Formula  Functional  Remark  Result
InxAl1−xP (x = 0.875)/InxGa1−xAs (x = 0.4375) interface on In0.875Al0.125P(110)  HSE06 + spin-orbit coupling  -  electron barrier from In0.875Al0.125P into In0.4375Ga0.5625As -0.431 eV; hole barrier from In0.875Al0.125P into In0.4375Ga0.5625As -0.519 eV; calculated energy gap of In0.875Al0.125P 1.66 eV; calculated energy gap of In0.4375Ga0.5625As 0.716 eV
Si0.6875Ge0.1875Sn0.125/Si1−xGex (x = 0.8125) interface on Ge(001)  HSE06 + spin-orbit coupling  -  electron barrier from Si0.6875Ge0.1875Sn0.125 into Si0.1875Ge0.8125 0.318 eV; hole barrier from Si0.6875Ge0.1875Sn0.125 into Si0.1875Ge0.8125 -0.209 eV; calculated energy gap of Si0.6875Ge0.1875Sn0.125 0.715 eV; calculated energy gap of Si0.1875Ge0.8125 0.824 eV
InxGa1−xAs (x = 0.8125)/In0.5Al0.5As0.5P0.5 interface on InP(001)  HSE06 + spin-orbit coupling  -  electron barrier from In0.8125Ga0.1875As into In0.5Al0.5As0.5P0.5 0.859 eV; hole barrier from In0.8125Ga0.1875As into In0.5Al0.5As0.5P0.5 0.495 eV; calculated energy gap of In0.8125Ga0.1875As 0.421 eV; calculated energy gap of In0.5Al0.5As0.5P0.5 1.78 eV
Si1−xGex (x = 0.5)/Si1−xGex (x = 0.25) interface on Si0.5Ge0.5(001)  HSE06 + spin-orbit coupling  -  electron barrier from Si0.5Ge0.5 into Si0.75Ge0.25 -0.240 eV; hole barrier from Si0.5Ge0.5 into Si0.75Ge0.25 0.141 eV; calculated energy gap of Si0.5Ge0.5 0.968 eV; calculated energy gap of Si0.75Ge0.25 0.869 eV
PbHf0.75Ti0.25O3/Ba0.5Sr0.5TiO3 on PbZr0.5Ti0.5O3(001)  a dielectric-dependent hybrid + spin-orbit coupling  this method failed a lab check: barrier for electrons  electron barrier from PbHf0.75Ti0.25O3 into Ba0.5Sr0.5TiO3 -0.517 eV
Al0.125Ga0.875As0.125P0.875/GaAs1−xPx (x = 0.5) interface on GaAs(001)  HSE06 + spin-orbit coupling  -  electron barrier from Al0.125Ga0.875As0.125P0.875 into GaAs0.5P0.5 0.240 eV; hole barrier from Al0.125Ga0.875As0.125P0.875 into GaAs0.5P0.5 -0.160 eV; calculated energy gap of Al0.125Ga0.875As0.125P0.875 1.65 eV; calculated energy gap of GaAs0.5P0.5 1.73 eV
ZnO/Mg0.125Cd0.0625Zn0.8125O interface on ZnO(10−10)  HSE06 + spin-orbit coupling  -  electron barrier from ZnO into Mg0.125Cd0.0625Zn0.8125O 0.0117 eV; calculated energy gap of ZnO 2.47 eV; calculated energy gap of Mg0.125Cd0.0625Zn0.8125O 2.55 eV
ZnxCd1−xSe (x = 0.0625)/Zn0.5625Cd0.3125Mg0.125Se interface on CdS(001)  HSE06 + spin-orbit coupling  -  electron barrier from Zn0.0625Cd0.9375Se into Zn0.5625Cd0.3125Mg0.125Se 0.518 eV; hole barrier from Zn0.0625Cd0.9375Se into Zn0.5625Cd0.3125Mg0.125Se 0.150 eV; calculated energy gap of Zn0.0625Cd0.9375Se 1.35 eV; calculated energy gap of Zn0.5625Cd0.3125Mg0.125Se 2.02 eV